Within DD-RSH-CAM, the point defect Taᵢ in cubic La₂O₃ in No. 206 is found to have a d_min(Ta–O), q = +5 of 1.98 Å, a d_min(Ta–O), q = +4 of 1.98 Å, a d_min(Ta–O), q = +3 of 2.13 Å, a d_min(Ta–O), q = +2 of 2.24 Å, a d_min(Ta–O), q = +1 of 2.25 Å and a d_min(Ta–O), q = 0 of 2.32 Å.